Calculated properties

[DFT-HSE06] IrNi [R-3m], (10-10) surface, 3.8 Å film: workfunction = 4.60 eV
[r2SCAN+D3(BJ)-ATM] tetragonal AcOBr (actinium oxybromide) [P4/nmm, no. 129], (1 0 0) facet, film 10.7 angstroms in thickness: EA = 1.24 eV
[DFT-HSE06] ScTi4Ir5 [P4/mmm], (110) surface, 6.2 Å film: calculated E_gap = 0.00 eV
[DFT-PBEsol] Ca3SiO [Imma], Ta substituting for Ca (10-fold site), 1 in 18: total magnetization of the cell = 1.075 Bohr magnetons, largest atomic spin magnetic moment = 0.351 Bohr magnetons